Simulation summary

* Rb2AgPS4 (space group #2): HSE06+D3 E_f -0.87 eV atom⁻¹